Calculated properties

r2SCAN meta-GGA gives Pd6Si2Ge (P-6) (remark: doubtful: it includes the strain energy of another functional's geometry) an enthalpy of mixing ΔH$_{mix}$ from the P-62m end members Pd$_{2}$Ge and Pd$_{2}$Si of -15.25 meV/atom.